First-principles data

Formula	Symmetry	Theory	Remark	Energy relative to the composition-weighted average of Ba₂MnTeO₆ and Sr₂MnTeO₆ in their Fm-3m forms [meV/atom]
BaSrMnTeO₆	F-43m	WC	not the ground state; doubtful: it includes the strain energy of another functional's geometry	5.269